Simulation summary

At the LAK ΔSCF on r2SCAN geometries level, an O atom (neighbours Zn at 1.94 Å (which has 4 O), Zn at 1.95 Å (4 O), Zn at 2.09 Å (5 O), In at 2.15 Å (5 O)) in In-Zn-O in the amorphous phase (In:Zn at. ratio 1:5) (quenched structure 4, no defects) (remark: not checked against measurements; a learned potential made the glass) shows an O 1s chemical shift in binding energy, referenced to the average of all O sites in the defect-free film of -0.14 eV.
According to r2SCAN molecular dynamics, one impact of a neutral 50 eV Ar atom on F-terminated Si(100)-(2×1) (one F per dimer atom) (0° incidence (along the normal), aimed 0.1 Å from the top Si atom, passing an F 1.5 Å above the top at 0.59 Å and an Si at the top at 0.10 Å, slab temperature 0 K, depths from the uppermost host atom, positive into the slab) (remark: one trajectory, not a mean) has a potential energy change at 25.8 fs of 4.78 eV, a potential energy change at 34.4 fs of 9.64 eV, a potential energy change at 73.3 fs of 17.24 eV, a potential energy change at 114.2 fs of 32.37 eV, a potential energy change at 149.9 fs of 33.40 eV and a potential energy change at 203.9 fs of 27.66 eV.
According to transition-state theory with Eckart tunneling on PBE0-D3(BJ)//ωB97X-D3(BJ), the protonolysis reaction TaBr₅(g) + H₂O₂(g) → Ta(OOH)Br₄(g) + HBr(g) (remark: the same calculation in ωB97M-V missed its lab check on rates) has a log₁₀ of the rate coefficient in cm³ molecule⁻¹ s⁻¹ at 100 °C in the high-pressure limit of -16.2, a log₁₀ of the rate coefficient in cm³ molecule⁻¹ s⁻¹ at 200 °C in the high-pressure limit of -15.8, a log₁₀ of the rate coefficient in cm³ molecule⁻¹ s⁻¹ at 300 °C in the high-pressure limit of -15.4 and a log₁₀ of the rate coefficient in cm³ molecule⁻¹ s⁻¹ at 400 °C in the high-pressure limit of -15.2.
At the r²SCAN level, an O atom (bonded to 3 In and 1 Zn; to 2 In and 1 Zn without the defect; 3.82 Å from the defect) at an O vacancy (charge 0; the missing O was bonded to 1 In and 3 Zn; nearest metals In at 1.9 Å, Zn at 2.0 Å, Zn at 2.3 Å, Zn at 2.4 Å and In at 2.9 Å) in In-Zn-O in the amorphous phase (In:Zn at. ratio 1:1) (remark: not checked against measurements; a learned potential made the glass; it may ionize in a larger cell; with the core hole its sign may differ) shows an initial-state ΔBE(O 1s) vs. the O mean in the defect-free film of 0.16 eV and an initial-state O 1s core-level shift (CLS) from the same atom's binding energy in the pristine structure of 0.08 eV.
According to RPBE//rev-vdW-DF2, the surface reaction Ni(tmeda)Cl₂(a) + Al(C₂H₅)₂(a) → Ni(tmeda)Cl(a) + Al(C₂H₅)₂Cl(a) on a slab of Al-terminated NiAl(100) (tmeda: tetramethylethylenediamine) (remark: this method puts whole depositions too far uphill) has an energy of reaction with all species adsorbed separately of -0.09 eV.
According to r2SCAN ΔSCF on r2SCAN+rVV10 geometries, a Hf atom (in C6H18HfN3; bonded to 3 N, and to Ge of the surface) of the adsorbed product of the step Ge-H* + Hf(NMe2)4 → Ge-Hf(NMe2)3* + HNMe2 on H–Ge(111) (one Ge–H bond per top-layer atom) (adsorbate coverage of 0.80 per nm²) (remark: its lab check passed, but had no case like this; its calibration, in a metal, may not carry over; the product may have lower forms; less sure, as electrons probably drifted into a level that the hole pulls down; less sure for a transition metal in a compound) has a Hf 4f7/2 binding energy (referenced to the vacuum level of the adsorbate-free surface, calibrated to one measured line) of 20.22 eV.
According to r²SCAN, an In atom (bonded to 6 O; 2.53 Å from the defect) at an O vacancy (charge +2; the missing O was bonded to 2 In and 1 Ga; nearest metals Ga at 2.3 Å, In at 2.5 Å, In at 2.5 Å, Ga at 2.6 Å and In at 2.9 Å) in In-Ga-O in the amorphous phase (In:Ga at. ratio 3:1) (remark: not checked against measurements; a learned potential made the glass; without the cell's charged background, about 0.2 eV higher per unit of positive charge; with the core hole its sign may differ) has an initial-state ΔBE(In 1s) vs. the In mean in the defect-free film of 0.18 eV and an initial-state In 1s core-level shift (CLS) from the same atom's binding energy in the pristine structure of 0.08 eV.
At the r2SCAN+rVV10 level, HfO₂:(Sc,Mo) in the polar Pca2₁ phase, on 6.25% and 3.12% of cation sites respectively (stress-free boundary conditions, one quasirandom Hf₂₉Sc₂MoO₆₄ simulation cell, whole-cell polarization switching that swaps polar and spacer layers) (remark: another path to the same state is lower) shows a saddle-point volume per cation site of 35.03 Å^3 and a calculated energy band gap (at the transition state) of 2.6 eV.
According to B3LYP-D4/C-PCM, Ta–O bond cleavage in TaO(OH)₂-OTaO(OH)₂ (a cluster model of Ta₂O₅) by HCl in aqueous solution (via initial addition of the incoming ligand to the metal, 1 M etchant as a preformed complex, 3 added explicit waters) (remark: this method missed its lab check; rough, as its top isn't a saddle; the metal has fewer neighbors than in many solids, so may react far more easily than its film; the metal may hold too few waters; ωB97M-V's barriers on metals are below measured ones; forms with a further bridge, which can be much lower, were left out) has a free-energy increase ΔG at 25 °C between the two states identified by ωB97M-V as setting the barrier of 56.6 kJ/mol.
At the PBEsol (partly with r2SCAN force constants) + T-matrix and Boltzmann transport level, a Crᵢ center in zinc-blende Ge₀.₅Si₀.₅ (F-43m, no. 216) (ordered approximant, q = +1 defect with 5 unpaired e⁻, 1E20 defects/cc, free-carrier scattering not included) (remark: the same calculation in r2SCAN missed its lab check on dopants that give free carriers; leaves out scattering by the defect's spin or reorientation; the real, disordered material conducts heat much less well) shows a κL (300 K, massless defect, IFC perturbation only) of 82.8 W/m·K.
At the harmonic transition-state theory on rev-vdW-DF2 level, N₂H₄* → 2 NH₂* on F-precovered Ru(0001) (11.8 F/nm²) (supercell area of 1.02 nm²) (remark: this method missed its lab check on clean surfaces' barriers) shows a decadic logarithm of the forward rate coefficient in s⁻¹ at 200 °C of -2.0, a decadic logarithm of the forward rate coefficient in s⁻¹ at 300 °C of 0.8, a decadic logarithm of the forward rate coefficient in s⁻¹ at 400 °C of 2.8 and a log10(k_rev/s⁻¹) at 300 °C, per site at unit coverages of 3.2.
According to HSE06 (partly with r2SCAN force constants) + T-matrix and Boltzmann transport, a substitutional vanadium impurity at the Zn site in ZnO (charge state +1, 2 unpaired electrons, free-carrier scattering neglected, defect concentration 1 × 10²⁰ cm⁻³, directionally averaged) (remark: the same calculation in r2SCAN missed its lab check on dopants that give free carriers; leaves out scattering by the defect's spin or reorientation) has a LTC at room temperature with the defect modelled solely by its mass difference ΔM of 53.3 W/m·K.
According to HSE06-D3(BJ)//r2SCAN+rVV10, the etch step (*O)SiF3 + HF(g) → *OH + SiF4(g) (HF breaking the last Si-O back bond, with a neighbouring group of the surface as the proton's relay; once the site has reacted with 2 HF) on α-quartz SiO2(10-10) with 7.6 vicinal silanols per nm² (1.31 nm² cell) (remark: other bonds change too) has a calculated post-step slab gap (thin slab, incl. surface states, free of gaseous products) of 7.38 eV, a highest occupied energy level of the slab relative to vacuum after the reaction step and removal of any gaseous product of -9.02 eV and a lowest unoccupied energy level of the slab relative to vacuum after the reaction step and removal of any gaseous product of -1.64 eV.
At the HISS level, interstitial C near the interface of Al2O3 on 4H-SiC(0001) (2.8 Å into the amorphous Al2O3 from interface 1, the Si face, (0001), of 4H-SiC against Al2O3, bonded to 1 Al + 2 O at charge +2, bonded to 2 Al + 1 H + 1 O at charge -2) (remark: one site in one model; a metastable level in HSE06; its depth differs with its charge; the same calculation in HSE06 missed its lab check) shows a +2/+1 trap level above the valence band edge of 4H-SiC of 1.35 eV.
At the HSE06 level, the Oᵢ-Ge_Zr associate in monoclinic ZrO₂ (P2₁/c, no. 14) (charge +1, spin 1/2, about C1 symmetry, nucleus: O with 1 O at 1.32 Å and 2 Zr at 2.21 to 2.84 Å, part of the defect and with the most spin) shows a ¹⁷O principal hyperfine coupling constant (smallest in magnitude) of 41.1 MHz, an oxygen-17 hyperfine interaction tensor eigenvalue with the middle absolute value of 45.7 MHz, a ¹⁷O principal hyperfine coupling constant (largest in magnitude) of -204 MHz and a core-polarization contribution to the ¹⁷O isotropic hyperfine coupling constant of 67.9 MHz.
According to rev-vdW-DF2, atomic B on the Al-terminated γ-TiAl(110) surface (indices of the four-atom cell, 1.5 B atoms/nm², most stable site) has a largest host-lattice atomic displacement u_max of 0.11 angstrom and an E_strain(host) of 0.07 eV.